| compound | space group | case | functional | remark | result |
|---|---|---|---|---|---|
| ordered YP0.8Sb0.2 | R-3m, #166 | -4.5% biaxial strain in the (10-10) plane | PET-OMAD-S (machine-learned potential) | - | average volume per atom 21.9 Å³ per atom |
| Pd2AuCuSn4 | P-3m1 | - | PBEsol | doubtful | electronic density of states near the Fermi level (within about 0.2 eV) 0.377 states/eV per atom |
| Co6NiTi2Si2 | P3m1, #156 | - | HSE06 | - | calculated band-gap energy 0.00 eV |
| C3S8 | P-1, #2 | at 6 GPa | HISS | - | calculated smallest direct gap 2.657 eV |
| Ta5Nb4 | Fmmm, #69 | - | r2SCAN+SOC | - | electronic density of states near the Fermi level (within about 0.2 eV) 1.277 states/eV per atom |
| Au7AgCoSn3 | Imm2, #44 | - | HISS | doubtful | electronic density of states near the Fermi level (within about 0.4 eV) 0.256 states/eV per atom; electron spin polarization in an energy window around EF -6.05 % |
| Ta2TiO6 | Cm, #8 | - | PBEsol | - | electronic density of states near the Fermi level (within about 0.4 eV) 0.318 states/eV per atom; relative energy taking the C2/m atomic ordering with 67% unlike-species pairs as zero -9.218 meV atom⁻¹ |
| Ca2NiN2 | C2/m, #12 | - | HISS | doubtful | calculated smallest direct gap 0.884 eV |